Computed values

* BN, point defect Si_B in a sheet, 11.1% Si-doped: DFT-r2SCAN height between the outermost atoms 0.937 Å, mean distance from the doped site to its 3 nearest neighbours 1.698 Å, change in area per atom 2.294 %
* MoSeTe, Br substituting for Te (site 1 of 2) in a sheet, 25% Br: DFT-r2SCAN height between the outermost atoms 3.933 Å, mean distance from the doped site to its 3 nearest neighbours 2.589 Å, change in area per atom -0.219 %
* NiH, (001) film, about 7 Å thick, with V for the outermost Ni: DFT-PBE height between the outermost atoms 7.210 Å, distance from a replaced site to the nearest atom of the rest of the film 1.987 Å
* Sb4SSe5, point defect Va_Se^{×} (site 1 of 3) in a sheet, 20-atom simulation cell: DFT-PBEsol height between the outermost atoms 6.771 Å, mean outward shift of the defect site's first shell of neighbours -0.165 Å, largest shift of a host atom 0.313 Å